Computed values

DD-r2SCAN gives the Hᵢ–Nᵢ complex in baddeleyite-type HfO₂ (net spin 1 μB at charge +1 and 0 μB at charge 0, in a metastable form at charge +1) (remark: one charge is never the lowest (negative U); such barriers missed their lab check, and real ones can be far lower) a Marcus electron-capture barrier, q = +1 of 1.38 eV.

HSE06 gives the S_Si–Niᵢ complex in Si (net spin 0 μB at charge 0 and 1 μB at charge -1, in a metastable form at charge 0) (remark: it has rearranged away from the named sites; such barriers missed their lab check, and real ones can be far lower) a Marcus electron-capture barrier, q = 0 of 0.19 eV and an E_b (Marcus), hole capture, q = -1 of 0.88 eV.